DFT results

rhombohedral Ti3Fe2Co2Sn (space group R-3m); DFT-PBEsol; theoretical density: 7.83 g/cm^3; DOS(E_F): 0.49 per eV per atom
monoclinic Fe8Si3O16 (space group Cm); r2SCAN+U; theoretical density: 4.57 g/cm^3; ΔE vs. competing phases: 64 meV/atom
orthorhombic HoZn2 (space group Imma); DFT-PBE; theoretical density: 8.26 g/cm^3; ΔE vs. competing phases: -41 meV/atom; DOS(E_F): 0.61 per eV per atom
Tl2SeO3 (space group C2/m); r2SCAN+rVV10; theoretical density: 7.32 g/cm^3; atomisation energy per atom: 3.58 eV atom⁻¹
monoclinic Ac2MnPdO6 (space group C2/m); r2SCAN+U; theoretical density: 9.03 g/cm^3; ΔE vs. competing phases: 38 meV/atom
CsBaAsP6 (space group P21/m); r2SCAN+rVV10; theoretical density: 3.16 g/cm^3; ΔE vs. competing phases: 46 meV/atom; atomisation energy per atom: 3.58 eV atom⁻¹
monoclinic Li3NbO4 (space group P21/m); DFT (r2SCAN); theoretical density: 3.14 g/cm^3; ΔE vs. competing phases: 28 meV/atom; atomisation energy per atom: 5.42 eV atom⁻¹
orthorhombic CsAuUTe3 (space group Cmcm); DFT-PBE; theoretical density: 7.14 g/cm^3; ΔE vs. competing phases: -44 meV/atom; atomisation energy per atom: 3.62 eV atom⁻¹; DOS(E_F): 0.54 per eV per atom
orthorhombic CsTiBr4 (space group Cmcm); r2SCAN+U+rVV10; theoretical density: 4.03 g/cm^3; ΔE vs. competing phases: 101 meV/atom
monoclinic MnV2O5 (space group C2/c); r2SCAN+U; theoretical density: 3.97 g/cm^3
triclinic K2BaCrCl6 (space group P-1); r2SCAN+rVV10; theoretical density: 2.89 g/cm^3; atomisation energy per atom: 3.81 eV atom⁻¹
Zr8TiO (space group C2/m); DFT (r2SCAN); theoretical density: 6.34 g/cm^3; ΔE vs. competing phases: 57 meV/atom; atomisation energy per atom: 5.87 eV atom⁻¹; DOS(E_F): 0.80 per eV per atom